Relaxed structures from a DFT study of Ir(acac)(CO) adsorbed on Ir(100)

They can include metastable forms and reference structures, such as a clean host or a free molecule. Learned potentials proposed many of the starting structures, and made any amorphous part.

A slab (C6H7Ir126O3), relaxed in rev-vdW-DF2 with the first 75 atoms held:
142
Lattice="13.643 0 0 0 13.643 0 0 0 25" pbc="T T F"
Ir 0 0 6
Ir 2.729 0 6
Ir 5.457 0 6
Ir 8.186 0 6
Ir 10.914 0 6
Ir 0 2.729 6
Ir 2.729 2.729 6
Ir 5.457 2.729 6
Ir 8.186 2.729 6
Ir 10.914 2.729 6
Ir 0 5.457 6
Ir 2.729 5.457 6
Ir 5.457 5.457 6
Ir 8.186 5.457 6
Ir 10.914 5.457 6
Ir 0 8.186 6
Ir 2.729 8.186 6
Ir 5.457 8.186 6
Ir 8.186 8.186 6
Ir 10.914 8.186 6
Ir 0 10.914 6
Ir 2.729 10.914 6
Ir 5.457 10.914 6
Ir 8.186 10.914 6
Ir 10.914 10.914 6
Ir 1.364 1.364 7.929
Ir 4.093 1.364 7.929
Ir 6.822 1.364 7.929
Ir 9.55 1.364 7.929
Ir 12.279 1.364 7.929
Ir 1.364 4.093 7.929
Ir 4.093 4.093 7.929
Ir 6.822 4.093 7.929
Ir 9.55 4.093 7.929
Ir 12.279 4.093 7.929
Ir 1.364 6.822 7.929
Ir 4.093 6.822 7.929
Ir 6.822 6.822 7.929
Ir 9.55 6.822 7.929
Ir 12.279 6.822 7.929
Ir 1.364 9.55 7.929
Ir 4.093 9.55 7.929
Ir 6.822 9.55 7.929
Ir 9.55 9.55 7.929
Ir 12.279 9.55 7.929
Ir 1.364 12.279 7.929
Ir 4.093 12.279 7.929
Ir 6.822 12.279 7.929
Ir 9.55 12.279 7.929
Ir 12.279 12.279 7.929
Ir 0 0 9.859
Ir 2.729 0 9.859
Ir 5.457 0 9.859
Ir 8.186 0 9.859
Ir 10.914 0 9.859
Ir 0 2.729 9.859
Ir 2.729 2.729 9.859
Ir 5.457 2.729 9.859
Ir 8.186 2.729 9.859
Ir 10.914 2.729 9.859
Ir 0 5.457 9.859
Ir 2.729 5.457 9.859
Ir 5.457 5.457 9.859
Ir 8.186 5.457 9.859
Ir 10.914 5.457 9.859
Ir 0 8.186 9.859
Ir 2.729 8.186 9.859
Ir 5.457 8.186 9.859
Ir 8.186 8.186 9.859
Ir 10.914 8.186 9.859
Ir 0 10.914 9.859
Ir 2.729 10.914 9.859
Ir 5.457 10.914 9.859
Ir 8.186 10.914 9.859
Ir 10.914 10.914 9.859
Ir 1.371 1.37 11.801
Ir 4.098 1.363 11.807
Ir 6.822 1.363 11.81
Ir 9.547 1.364 11.807
Ir 12.274 1.373 11.799
Ir 1.376 4.082 11.804
Ir 4.096 4.099 11.814
Ir 6.822 4.093 11.806
Ir 9.548 4.098 11.812
Ir 12.273 4.089 11.799
Ir 1.365 6.802 11.783
Ir 4.077 6.838 11.835
Ir 6.826 6.821 11.809
Ir 9.563 6.827 11.832
Ir 12.268 6.82 11.809
Ir 6.826 9.549 11.811
Ir 12.275 9.543 11.794
Ir 1.363 9.564 11.816
Ir 4.084 9.553 11.834
Ir 9.557 9.55 11.833
Ir 1.367 12.273 11.825
Ir 4.087 12.278 11.82
Ir 6.822 12.28 11.807
Ir 9.554 12.277 11.823
Ir 12.277 12.284 11.806
Ir -0.001 0.044 13.613
Ir 2.733 0.011 13.634
Ir 5.46 0 13.631
Ir 10.916 0.015 13.63
Ir -0.001 2.735 13.622
Ir 2.735 2.721 13.629
Ir 5.459 2.729 13.629
Ir 8.185 2.728 13.628
Ir 10.912 2.728 13.628
Ir 2.722 5.444 13.631
Ir 10.917 5.437 13.637
Ir 13.64 5.439 13.613
Ir 5.464 5.454 13.63
Ir 8.185 5.459 13.634
Ir 0.005 8.104 13.587
Ir 5.487 8.184 13.632
Ir 8.181 8.187 13.634
Ir 5.463 10.919 13.632
Ir 8.177 10.916 13.636
Ir 8.187 13.641 13.63
Ir 10.958 8.182 13.718
Ir 2.723 10.917 13.698
Ir 10.936 10.899 13.691
Ir 0.012 11.016 13.673
Ir 2.786 8.161 13.797
Ir 1.072 9.42 15.48
O 13.08 10.728 15.64
C 11.68 10.398 15.659
C 2.769 8.416 15.801
C 11.374 8.92 15.764
H 10.345 8.789 16.136
C 12.269 8.03 16.515
H 11.242 12.318 16.555
O 13.511 8.213 16.723
H 9.93 11.117 16.713
C 11.02 11.256 16.726
H 10.704 6.56 16.753
O 3.401 8.134 16.76
H 12.365 5.983 17.135
C 11.671 6.832 17.193
H 11.407 10.97 17.721
H 11.522 7.073 18.26

A slab (C6H7Ir126O3), relaxed in rev-vdW-DF2 with the first 75 atoms held:
142
Lattice="13.643 0 0 0 13.643 0 0 0 25" pbc="T T F"
Ir 0 0 6
Ir 2.729 0 6
Ir 5.457 0 6
Ir 8.186 0 6
Ir 10.914 0 6
Ir 0 2.729 6
Ir 2.729 2.729 6
Ir 5.457 2.729 6
Ir 8.186 2.729 6
Ir 10.914 2.729 6
Ir 0 5.457 6
Ir 2.729 5.457 6
Ir 5.457 5.457 6
Ir 8.186 5.457 6
Ir 10.914 5.457 6
Ir 0 8.186 6
Ir 2.729 8.186 6
Ir 5.457 8.186 6
Ir 8.186 8.186 6
Ir 10.914 8.186 6
Ir 0 10.914 6
Ir 2.729 10.914 6
Ir 5.457 10.914 6
Ir 8.186 10.914 6
Ir 10.914 10.914 6
Ir 1.364 1.364 7.929
Ir 4.093 1.364 7.929
Ir 6.822 1.364 7.929
Ir 9.55 1.364 7.929
Ir 12.279 1.364 7.929
Ir 1.364 4.093 7.929
Ir 4.093 4.093 7.929
Ir 6.822 4.093 7.929
Ir 9.55 4.093 7.929
Ir 12.279 4.093 7.929
Ir 1.364 6.822 7.929
Ir 4.093 6.822 7.929
Ir 6.822 6.822 7.929
Ir 9.55 6.822 7.929
Ir 12.279 6.822 7.929
Ir 1.364 9.55 7.929
Ir 4.093 9.55 7.929
Ir 6.822 9.55 7.929
Ir 9.55 9.55 7.929
Ir 12.279 9.55 7.929
Ir 1.364 12.279 7.929
Ir 4.093 12.279 7.929
Ir 6.822 12.279 7.929
Ir 9.55 12.279 7.929
Ir 12.279 12.279 7.929
Ir 0 0 9.859
Ir 2.729 0 9.859
Ir 5.457 0 9.859
Ir 8.186 0 9.859
Ir 10.914 0 9.859
Ir 0 2.729 9.859
Ir 2.729 2.729 9.859
Ir 5.457 2.729 9.859
Ir 8.186 2.729 9.859
Ir 10.914 2.729 9.859
Ir 0 5.457 9.859
Ir 2.729 5.457 9.859
Ir 5.457 5.457 9.859
Ir 8.186 5.457 9.859
Ir 10.914 5.457 9.859
Ir 0 8.186 9.859
Ir 2.729 8.186 9.859
Ir 5.457 8.186 9.859
Ir 8.186 8.186 9.859
Ir 10.914 8.186 9.859
Ir 0 10.914 9.859
Ir 2.729 10.914 9.859
Ir 5.457 10.914 9.859
Ir 8.186 10.914 9.859
Ir 10.914 10.914 9.859
Ir 1.383 1.37 11.833
Ir 4.093 1.362 11.833
Ir 6.823 1.367 11.813
Ir 9.564 1.361 11.796
Ir 12.285 1.365 11.801
Ir 1.359 4.093 11.804
Ir 4.098 4.088 11.819
Ir 6.813 4.092 11.828
Ir 9.559 4.092 11.803
Ir 12.273 4.103 11.806
Ir 1.359 6.824 11.799
Ir 4.096 6.815 11.819
Ir 6.808 6.804 11.827
Ir 9.545 6.822 11.805
Ir 12.273 6.826 11.808
Ir 6.826 9.541 11.802
Ir 9.551 9.545 11.808
Ir 1.357 9.56 11.798
Ir 4.092 9.552 11.801
Ir 12.275 9.552 11.804
Ir 1.38 12.301 11.827
Ir 4.098 12.278 11.825
Ir 6.823 12.269 11.813
Ir 9.556 12.27 11.8
Ir 12.286 12.278 11.807
Ir 10.918 -0.001 13.624
Ir 13.626 0.004 13.629
Ir 8.23 2.729 13.611
Ir 10.927 2.727 13.624
Ir 13.636 2.733 13.626
Ir 8.188 5.456 13.63
Ir 10.905 5.46 13.628
Ir 13.625 5.466 13.621
Ir 2.72 8.22 13.611
Ir 5.458 8.184 13.63
Ir 8.185 8.183 13.63
Ir 10.911 8.185 13.628
Ir 13.637 8.196 13.624
Ir 0.001 10.917 13.629
Ir 2.726 10.9 13.62
Ir 5.461 10.888 13.627
Ir 8.188 10.905 13.627
Ir 10.916 10.914 13.626
Ir 8.213 13.627 13.606
Ir 2.713 0.016 13.708
Ir 2.698 2.752 13.664
Ir 5.463 5.449 13.701
Ir 5.484 13.622 13.665
Ir 5.555 2.646 13.799
Ir 2.656 5.554 13.765
Ir 4.034 4.028 15.467
C 5.389 0.377 15.729
C 3.014 5.757 15.69
C 5.716 1.879 15.846
O 2.994 13.618 15.788
H 7.866 1.57 16.025
H 6.188 13.441 16.222
C 4.091 0.046 16.385
C 7.06 2.155 16.5
O 4.722 2.597 16.539
H 7.307 3.225 16.452
O 2.799 6.35 16.693
H 7.003 1.861 17.565
C 4.091 13.409 17.851
H 4.58 12.433 18.016
H 3.068 13.37 18.24
H 4.682 0.523 18.386

A slab (C6H7Ir126O3), relaxed in rev-vdW-DF2 with the first 75 atoms held:
142
Lattice="13.643 0 0 0 13.643 0 0 0 25" pbc="T T F"
Ir 0 0 6
Ir 2.729 0 6
Ir 5.457 0 6
Ir 8.186 0 6
Ir 10.914 0 6
Ir 0 2.729 6
Ir 2.729 2.729 6
Ir 5.457 2.729 6
Ir 8.186 2.729 6
Ir 10.914 2.729 6
Ir 0 5.457 6
Ir 2.729 5.457 6
Ir 5.457 5.457 6
Ir 8.186 5.457 6
Ir 10.914 5.457 6
Ir 0 8.186 6
Ir 2.729 8.186 6
Ir 5.457 8.186 6
Ir 8.186 8.186 6
Ir 10.914 8.186 6
Ir 0 10.914 6
Ir 2.729 10.914 6
Ir 5.457 10.914 6
Ir 8.186 10.914 6
Ir 10.914 10.914 6
Ir 1.364 1.364 7.929
Ir 4.093 1.364 7.929
Ir 6.822 1.364 7.929
Ir 9.55 1.364 7.929
Ir 12.279 1.364 7.929
Ir 1.364 4.093 7.929
Ir 4.093 4.093 7.929
Ir 6.822 4.093 7.929
Ir 9.55 4.093 7.929
Ir 12.279 4.093 7.929
Ir 1.364 6.822 7.929
Ir 4.093 6.822 7.929
Ir 6.822 6.822 7.929
Ir 9.55 6.822 7.929
Ir 12.279 6.822 7.929
Ir 1.364 9.55 7.929
Ir 4.093 9.55 7.929
Ir 6.822 9.55 7.929
Ir 9.55 9.55 7.929
Ir 12.279 9.55 7.929
Ir 1.364 12.279 7.929
Ir 4.093 12.279 7.929
Ir 6.822 12.279 7.929
Ir 9.55 12.279 7.929
Ir 12.279 12.279 7.929
Ir 0 0 9.859
Ir 2.729 0 9.859
Ir 5.457 0 9.859
Ir 8.186 0 9.859
Ir 10.914 0 9.859
Ir 0 2.729 9.859
Ir 2.729 2.729 9.859
Ir 5.457 2.729 9.859
Ir 8.186 2.729 9.859
Ir 10.914 2.729 9.859
Ir 0 5.457 9.859
Ir 2.729 5.457 9.859
Ir 5.457 5.457 9.859
Ir 8.186 5.457 9.859
Ir 10.914 5.457 9.859
Ir 0 8.186 9.859
Ir 2.729 8.186 9.859
Ir 5.457 8.186 9.859
Ir 8.186 8.186 9.859
Ir 10.914 8.186 9.859
Ir 0 10.914 9.859
Ir 2.729 10.914 9.859
Ir 5.457 10.914 9.859
Ir 8.186 10.914 9.859
Ir 10.914 10.914 9.859
Ir 1.372 1.36 11.814
Ir 4.099 1.363 11.806
Ir 6.829 1.365 11.81
Ir 9.559 1.372 11.827
Ir 12.278 1.371 11.836
Ir 1.36 4.087 11.814
Ir 4.092 4.1 11.81
Ir 6.816 4.092 11.809
Ir 9.549 4.085 11.811
Ir 12.263 4.073 11.777
Ir 1.349 6.805 11.817
Ir 4.088 6.833 11.813
Ir 6.819 6.828 11.809
Ir 9.553 6.822 11.814
Ir 12.275 6.839 11.806
Ir 1.376 9.538 11.822
Ir 12.288 9.548 11.823
Ir 4.093 9.551 11.812
Ir 6.822 9.554 11.808
Ir 9.549 9.554 11.804
Ir 1.368 12.274 11.809
Ir 4.099 12.276 11.806
Ir 6.825 12.281 11.81
Ir 9.553 12.284 11.809
Ir 12.281 12.276 11.811
Ir 5.46 0 13.629
Ir 8.193 0.005 13.63
Ir 10.919 -0.001 13.639
Ir 2.76 2.721 13.621
Ir 5.465 2.725 13.63
Ir 8.183 2.73 13.636
Ir 5.456 5.458 13.626
Ir 8.168 5.458 13.62
Ir 5.457 8.194 13.628
Ir 8.183 8.193 13.629
Ir 10.906 8.208 13.624
Ir 0.004 10.913 13.632
Ir 2.738 10.916 13.631
Ir 5.461 10.917 13.63
Ir 8.189 10.918 13.628
Ir 10.913 10.922 13.631
Ir 0.003 13.623 13.625
Ir 2.736 13.637 13.627
Ir 0.042 2.708 13.676
Ir 10.975 2.777 13.732
Ir 2.751 5.434 13.662
Ir 0.001 5.45 13.652
Ir 10.817 5.479 13.654
Ir 0 8.179 13.694
Ir 2.735 8.184 13.698
O 12.105 5.098 15.207
C 11.899 3.734 15.544
Ir 1.36 6.776 15.46
C 13.225 3.063 15.752
H 13.111 2.054 16.172
C 0.727 3.754 16.389
H 9.967 4.125 16.448
H 1.761 1.851 16.614
O 0.841 5.002 16.565
C 10.908 3.613 16.689
C 2.167 7.887 16.724
H 2.792 3.319 16.774
H 10.692 2.556 16.9
C 1.803 2.885 16.982
O 2.668 8.61 17.477
H 11.347 4.074 17.592
H 1.669 2.882 18.078

A slab (C6H7Ir126O3), relaxed in rev-vdW-DF2 with the first 75 atoms held:
142
Lattice="13.643 0 0 0 13.643 0 0 0 25" pbc="T T F"
Ir 0 0 6
Ir 2.729 0 6
Ir 5.457 0 6
Ir 8.186 0 6
Ir 10.914 0 6
Ir 0 2.729 6
Ir 2.729 2.729 6
Ir 5.457 2.729 6
Ir 8.186 2.729 6
Ir 10.914 2.729 6
Ir 0 5.457 6
Ir 2.729 5.457 6
Ir 5.457 5.457 6
Ir 8.186 5.457 6
Ir 10.914 5.457 6
Ir 0 8.186 6
Ir 2.729 8.186 6
Ir 5.457 8.186 6
Ir 8.186 8.186 6
Ir 10.914 8.186 6
Ir 0 10.914 6
Ir 2.729 10.914 6
Ir 5.457 10.914 6
Ir 8.186 10.914 6
Ir 10.914 10.914 6
Ir 1.364 1.364 7.929
Ir 4.093 1.364 7.929
Ir 6.822 1.364 7.929
Ir 9.55 1.364 7.929
Ir 12.279 1.364 7.929
Ir 1.364 4.093 7.929
Ir 4.093 4.093 7.929
Ir 6.822 4.093 7.929
Ir 9.55 4.093 7.929
Ir 12.279 4.093 7.929
Ir 1.364 6.822 7.929
Ir 4.093 6.822 7.929
Ir 6.822 6.822 7.929
Ir 9.55 6.822 7.929
Ir 12.279 6.822 7.929
Ir 1.364 9.55 7.929
Ir 4.093 9.55 7.929
Ir 6.822 9.55 7.929
Ir 9.55 9.55 7.929
Ir 12.279 9.55 7.929
Ir 1.364 12.279 7.929
Ir 4.093 12.279 7.929
Ir 6.822 12.279 7.929
Ir 9.55 12.279 7.929
Ir 12.279 12.279 7.929
Ir 0 0 9.859
Ir 2.729 0 9.859
Ir 5.457 0 9.859
Ir 8.186 0 9.859
Ir 10.914 0 9.859
Ir 0 2.729 9.859
Ir 2.729 2.729 9.859
Ir 5.457 2.729 9.859
Ir 8.186 2.729 9.859
Ir 10.914 2.729 9.859
Ir 0 5.457 9.859
Ir 2.729 5.457 9.859
Ir 5.457 5.457 9.859
Ir 8.186 5.457 9.859
Ir 10.914 5.457 9.859
Ir 0 8.186 9.859
Ir 2.729 8.186 9.859
Ir 5.457 8.186 9.859
Ir 8.186 8.186 9.859
Ir 10.914 8.186 9.859
Ir 0 10.914 9.859
Ir 2.729 10.914 9.859
Ir 5.457 10.914 9.859
Ir 8.186 10.914 9.859
Ir 10.914 10.914 9.859
Ir 1.368 1.361 11.804
Ir 4.091 1.364 11.809
Ir 6.815 1.364 11.804
Ir 9.541 1.364 11.801
Ir 12.28 1.355 11.799
Ir 1.359 4.104 11.823
Ir 4.093 4.089 11.804
Ir 6.823 4.095 11.805
Ir 9.56 4.104 11.829
Ir 12.28 4.088 11.814
Ir 1.376 6.822 11.822
Ir 4.103 6.824 11.804
Ir 6.835 6.83 11.815
Ir 9.57 6.814 11.847
Ir 12.302 6.803 11.788
Ir 1.354 9.533 11.832
Ir 9.557 9.537 11.813
Ir 4.088 9.554 11.809
Ir 6.825 9.563 11.814
Ir 12.278 9.551 11.811
Ir 1.364 12.279 11.806
Ir 4.089 12.282 11.807
Ir 6.815 12.282 11.808
Ir 9.533 12.278 11.803
Ir 12.271 12.276 11.807
Ir 0.001 0.002 13.627
Ir 2.726 0 13.63
Ir 5.453 0.003 13.629
Ir 8.176 0.005 13.625
Ir 10.911 -0.001 13.621
Ir -0.001 2.706 13.623
Ir 2.728 2.731 13.627
Ir 5.458 2.729 13.628
Ir 8.18 2.726 13.628
Ir 10.911 2.691 13.616
Ir 8.16 5.449 13.637
Ir 2.753 5.457 13.627
Ir 5.457 5.458 13.627
Ir 2.749 8.184 13.63
Ir 5.455 8.188 13.628
Ir 0 10.94 13.622
Ir 2.728 10.915 13.628
Ir 5.45 10.925 13.627
Ir 0.017 5.415 13.71
Ir 10.901 5.424 13.695
Ir 8.157 8.185 13.679
Ir 10.903 8.165 13.673
Ir 13.636 8.236 13.739
Ir 8.165 10.926 13.686
Ir 10.926 10.965 13.663
Ir 9.604 9.62 15.436
O 11.476 5.459 15.613
C 13.47 6.883 15.645
C 12.826 5.543 15.702
O 11.392 8.15 15.672
C 12.772 8.18 15.735
H 0.825 6.896 16.087
H 13.105 3.536 16.419
H 12.937 10.209 16.415
H 0.865 4.609 16.712
C 13.412 4.558 16.691
H 0.753 9.219 16.721
C 13.299 9.209 16.703
C 8.817 10.668 16.739
O 8.298 11.355 17.516
H 13.016 4.783 17.696
H 12.918 8.98 17.714
